Calculated properties

Calculations on the (010) surface of Cs2AuCuO2 (C2/m) (5.8 Å film) with PBEsol yield an ionization potential (IP) of 2.09 eV. Calculations on a thin (0001)-oriented layer of aluminium oxide (Al2O3) (≈9 Å thick, Al → Ga substitution at the outermost Al sites) with RPBE yield an ionization potential (IP) of 6.20 eV. Calculations on the (11-20) surface of ordered Cd0.25Hg0.25Zn0.5S (#156) (5.9 Å thick layer) with r²SCAN yield an ionization potential (IP) of 6.22 eV. Calculations on a (110) film of SrF2 (about 8 Å thick, with Ca for the outermost Sr) with optB88-vdW yield an ionization potential (IP) of 7.12 eV. Calculations on a sheet of GeSb2Te4 with WC (remark: doubtful) yield an ionization potential (IP) of 4.37 eV. With PBEsol, we obtain for a thin (10-10)-oriented layer of cadmium(II) selenide (CdSe) (≈15 Å thick, Se → S substitution at the outermost Se sites) an ionization potential (IP) of 5.79 eV. With PBEsol, we obtain for the (100) surface of α-cristobalite germanium oxide (#92) (7.5 Å thick layer) an ionization potential (IP) of 7.55 eV. With HSE06@PBE, we obtain for the (110) surface of zinc blende Si0.5Sn0.5 (8.6 Å thick hydrogen-passivated film) an ionization potential (IP) of 4.93 eV. Calculations on a free-standing 2D crystal of silver(I) nitrite (AgNO2) (#44) (2L) with rev-vdW-DF2 yield an ionization potential (IP) of 6.72 eV. Calculations on a free-standing 2D crystal of GeBi2Te4 (#160) (layer count 1) with LDA (remark: doubtful) yield an ionization potential (IP) of 4.83 eV. With PBE, we obtain for the (11-20) surface of NaHFCl (#160) (4.1 Å thick layer) an ionization potential (IP) of 7.47 eV. With r²SCAN, we obtain for a free-standing 2D crystal of In4Ga2TeSe5 an ionization potential (IP) of 5.72 eV.